We ran r2SCAN+rVV10 on an inhibitor layer of butyltrihydroxysilane (bound by Si(nBu)(OH)3 + H* → SiC4H11O2* + H2O) on non-crystalline SiO₂ with 4.1 surface OH groups per square nanometer (1.45 nm² cell) (remark: this method missed its lab check on layers' densities and losses; one patch of a glass that a learned potential made; the slab has a lower form) and found that its saturation coverage, until sites run out or further molecules gain over 0.5 eV less than the first is 2.8 molecules per nm².